Simulation summary

rubidium platinum sulfide (Rb₂Pt₃S₄) (#69) was studied in r²SCAN and r²SCAN+rVV10, where its maximum polar-mode LO frequency ωLO equals 316 cm-1.
RbGd2CuSe4 (Cmcm) was studied in r²SCAN+rVV10, where its √⟨u²⟩ per Cartesian component for Rb at 0 K equals 0.050 Å, its √⟨u²⟩ per Cartesian component for Gd at 0 K equals 0.036 Å, its √⟨u²⟩ per Cartesian component for Cu at 0 K equals 0.052 Å and its √⟨u²⟩ per Cartesian component for Se at 0 K equals 0.043 Å.
Ti₂Bi₂Sr₂OF₂ (#139) was studied in r²SCAN, where its vibrational Helmholtz free energy at 50 K equals 35 meV/atom, its vibrational Helmholtz free energy at 100 K equals 31 meV/atom, its vibrational Helmholtz free energy at 200 K equals 12 meV/atom, its vibrational Helmholtz free energy at 298 K equals -17 meV/atom, its vibrational Helmholtz free energy at 600 K equals -148 meV/atom and its vibrational Helmholtz free energy at 1000 K equals -380 meV/atom.
Within r²SCAN+U, yttrium cobalt palladium oxide (Y₂CoPdO₆) (#14) (at 600 kelvin) is found to have a phonon thermal conductivity along the a axis of 2.8 W m⁻¹ K⁻¹, a lattice thermal conductivity along the b axis of 3.2 W m⁻¹ K⁻¹ and a κL,c of 2.7 W m⁻¹ K⁻¹.
Electrons in RuSbAs (#31) was studied in r²SCAN+SOC (remark: The undoped crystal's own electrons and holes change the coefficient by 10 μV/K or more up to 10¹⁹ per cm³ at 600 K and up to 10²⁰ at 900 K, and the second set's often at heavier doping and lower temperature too. Those values, of which some even have their sign reversed, hang on the gap, and on giving electrons and holes the same relaxation time. r2SCAN usually makes a gap too narrow. HSE06 gives these bands a gap of 0.72 eV), where its Seebeck coefficient at 600 K and a carrier concentration of 1e+18 cm⁻³ equals 4 uV/K, its Seebeck coefficient at 600 K and a carrier concentration of 1e+19 cm⁻³ equals -296 uV/K, its Seebeck coefficient at 600 K and a carrier concentration of 1e+20 cm⁻³ equals -240 uV/K and its Seebeck coefficient at 600 K and a carrier concentration of 1e+21 cm⁻³ equals -98 uV/K.
Within r²SCAN, CaCuO2 (P4/mmm) (at 600 K) is found to have an a-axis κph within one 100 nm crystallite of 4.8 W m⁻¹ K⁻¹, a lattice thermal conductivity κL of an individual 100 nm crystallite along the b axis of 4.8 W m⁻¹ K⁻¹ and a phonon thermal conductivity in the c direction inside one 100 nm grain of 3.4 W m⁻¹ K⁻¹.
Within r²SCAN+rVV10, the K-Au-Bi compound K₂AuBi (#63) is found to have an average on-site force constant of K of 24 N/m, an average on-site force constant of Au of 65 N/m and an average on-site force constant of Bi of 90 N/m.
Within r²SCAN, zirconium aluminum nitride (Zr₅Al₃N) (#193) is found to have a √⟨u²⟩ per Cartesian component for Zr at 298 K of 0.083 Å, a √⟨u²⟩ per Cartesian component for Al at 298 K of 0.105 Å and a √⟨u²⟩ per Cartesian component for N at 298 K of 0.074 Å.